Simulation summary

compound; case; functional; remark; kinetic energy of the departing fragment along the surface normal at t = 231.98 fs [eV]; kinetic energy of the departing fragment along the surface normal at t = 260.64 fs [eV]; kinetic energy of the departing fragment along the surface normal at t = 292.29 fs [eV]
restructured form of amorphous HfO2 with F; recoil ejection of HfF from the surface, single trajectory, E_recoil = 26.12 eV, HfF with its bridging ligands kicked collectively along the outward normal, 4 Hf–O + 2 Hf–F + 1 F–Hf bonds to the surface, Hf depth 3.49 Å below the top atom, cell area 1.19 nm², 0 K, leaving fragment = kicked atoms + ligands still attached − any lost; r2SCAN molecular dynamics; a learned potential made the glass; 3.64; 2.43; 2.30